Simulation summary

With B3LYP-D4/C-PCM, we obtain for the first intermediate in the aqueous cleavage of the Si-N bond of SiF-NH at a corner of the cage Si4(NH)6, whose other corners bear H (a cluster model of silicon nitride) by OH⁻ (3 further explicit waters, etchant at 1 mol/L, associative path; at this point: adduct) an internuclear distance of the scissile Si–N bond to the leaving group of 1.786 Å, a Si–O bond distance (new bond) of 1.686 Å and a new bond–leaving group bond angle of 124 °.
Calculations on the second reaction intermediate for cleavage of the Si–N bond in Si(NHSiH3)(OH)2-NHSiH3 (silicon nitride cluster model) by OH⁻ in aqueous solution (3 further explicit waters, etchant at 1 mol/L, associative path; at this point: adduct) with B3LYP-D4/C-PCM yield an internuclear distance of the scissile Si–N bond to the leaving group of 2.190 Å.
Calculations on the first transition state in the aqueous cleavage of the Si-N bond of Si(OSiH3)3-NHSiH3 (a cluster model of silicon oxynitride) by acid hydrolysis with H3O⁺ (3 further explicit waters, etchant at 1 mol/L, associative path; at this point: Si-O forms) with B3LYP-D4/C-PCM yield an internuclear distance of the scissile Si–N bond to the leaving group of 1.860 Å, a magnitude of the imaginary frequency ν‡ of 115 cm^-1, a length of the partially formed Si-O bond of 2.381 Å and an attack angle relative to the bond to the leaving group of 176 °.
With B3LYP-D4/C-PCM, we obtain for the first transition state in the aqueous cleavage of the Si-N bond of SiF3-N(SiH3)2 (a cluster model of silicon nitride) by HF2⁻ (3 further explicit waters, etchant at 1 mol/L, associative path; at this point: Si-F forms and H transfer) an internuclear distance of the scissile Si–N bond to the leaving group of 1.685 Å, a magnitude of the imaginary frequency ν‡ of 133 cm^-1, a length of the partially formed Si-F bond of 2.408 Å and an attack angle relative to the bond to the leaving group of 81 °.